Simulation summary

| formula | symmetry | system | functional | net magnetization [Bohr magnetons per atom] | observed |
|---|---|---|---|---|---|
| TaCrN2 | P4/mmm | - | HSE06 | 0.61 | - |
| Sr2FeTaO6 | P4/mmm | uniaxial [100] strain of +1.6% | PBEsol | 0.35 | - |
| manganese monotelluride | P6_3/mmc | +1.5% isotropic strain within the (11-20) plane | PBEsol | 0.00 | - |
| TiIn3O6 | R3 | - | PBEsol | 0.05 | - |
| Fe6NiO8 | P-1 | - | r²SCAN | 0.08 | - |
| MnCoNi2B2 | Fmm2 | - | PBE | 0.42 | - |
| Hf2Nb2CrN5 | I4/mmm | +1.2% isotropic strain within the (001) plane | LDA | 0.19 | - |
| RuFe5Pt2 | Cmmm | sheared by +2.25% between the [100] and [010] axes | PBE | 1.67 | - |
| ordered VS1.5Se0.5 | P-6m2 | +3% isotropic strain within the (0001) plane | PBE+D3(BJ) | 0.28 | - |
| L10 NiFe | P4/mmm | - | PBEsol | 1.63 | Fe0.5Ni0.5 (alloy, Fm-3m): saturation moment per atom 1.56 μB (single crystal, 300 K, disordered, volume magnetization) |
| Eu2NiP3 | Pnma | - | PBE+U | 2.29 | - |
| Hf3NbFe8 | P3m1 | - | WC | 0.93 | - |
| MnFe4Co3 | Pm | - | PBE | 2.17 | - |
| LuNi5 | P6/mmm | - | LDA (VWN) | 0.22 | - |
| Co2Si | Pnma | spins alternating (010) planes | LDA | 0.00 | - |
| CrFe4B2Si | I4/mcm | 5 GPa | PBEsol | 0.67 | - |